Computed values

compound; case; method; remark; calculated largest gap near EF [eV]; calculated HOMO-LUMO gap [eV]; total spin magnetic moment of the cell [μ_B]; maximum local spin moment [μ_B]
cubic perovskite KVF3; Sr-on-K substitution, substituted fraction x = 1/8; HSE06; "not the ground state; doubtful: the moment doesn't fit the electron count, so bands are partly filled on this k-mesh"; 2.676; 0.000; 24.75; 2.446